RPBE predicts that the (110) face of Fe$_2$Ni$_5$Ga intermetallic (space group Fmmm) has a non-dissociative H$_2$O adsorption energy with the RPBE functional of -0.20 eV.
RPBE predicts that the (131) face of Ti$_2$ZnGa$_3$ intermetallic (space group Cmmm) has a non-dissociative H$_2$O adsorption energy with the RPBE functional of -0.41 eV.